Task: estimate the B2GP-PLYP-D3(BJ)//ωB97X-D3(BJ) result for the gas-phase dissociative electron attachment e⁻ + TaCl4(hfac) → TaCl4⁻ + hfac (hfac: hexafluoroacetylacetonato) (remark: not checked against measurements; a ground state's spin is unsure).
Answer: thermodynamic threshold energy at 0 K 2.85 eV

Q: What does r2SCAN-D4//ωB97X-D3(BJ) give for the gas-phase dissociative electron attachment e⁻ + Ti(NHMe)(NMe2)3 → Ti(NHMe)(NMe2)2⁻ + NMe2 (remark: not checked against measurements; a ground state's spin is unsure)?
A: The thermodynamic threshold energy at 0 K is 3.36 eV.